Computed values

Compound	Method	Remark	Upper limit of log10 k∞ (k∞ in s⁻¹) at 200 °C	Upper limit of log10 k∞ (k∞ in s⁻¹) at 300 °C	Upper limit of log10 k∞ (k∞ in s⁻¹) at 400 °C
the gas-phase reaction GaF2(OH) → GaF(OH) + F	a collision-limit estimate on PBE0-D3(BJ)	not checked against measurements	-37.3	-27.8	-21.2
gas-phase reaction CoEt(CO)4 → Co(CO)4 + Et	a collision-limit estimate on ωB97M(2)//PBE0-D3(BJ)	not checked against measurements; far from the other functionals	-4.9	-0.5	2.5
gas-phase reaction PbH → Pb + H	a collision-limit estimate on r2SCAN-D4//PBE0-D3(BJ)	not checked against measurements; spin-orbit coupling is treated only roughly	-5.5	-2.0	0.4
gas-phase reaction BCl(NH2)2 → B(NH2)2 + Cl	a collision-limit estimate on ωB97M(2)//PBE0-D3(BJ)	not checked against measurements	-40.2	-30.2	-23.2
gas-phase reaction BiH2(OtBu) → BiH2 + OtBu	a collision-limit estimate on PBE0-D3(BJ)	not checked against measurements	-5.7	-1.5	1.4
gas-phase reaction VO(OMe)3 → VO(OMe)2 + OMe	a collision-limit estimate on ωB97M-V//PBE0-D3(BJ)	not checked against measurements; unsure, as CCSD(T) disagrees	-16.9	-10.6	-6.1
the gas-phase reaction BMe2Et → BMeEt + Me	a collision-limit estimate on PBE0-D3(BJ)	not checked against measurements	-27.5	-19.4	-13.7
gas-phase reaction SnH3F → SnH3 + F	a collision-limit estimate on ωB97M(2)//PBE0-D3(BJ)	not checked against measurements	-37.2	-27.7	-21.1